First-principles data

Compound  Symmetry  System  Functional  Result
GaV2O6  Cm  temperature: 300  Boltzmann equation in the hybrid HSE06  average phonon linewidth as a percentage of frequency at 300 K from a BTE calculation at the HSE06 level 9.89 %
Ca2ZnAsN  Fmmm  temperature: 300, grain: 50  Boltzmann equation in the hybrid HSE06  average phonon linewidth as a percentage of frequency at 300 K from a BTE calculation at the HSE06 level 2.98 %; relative coherence contribution to the lattice thermal conductivity at 300 K (BTE, HSE06) 11.47 %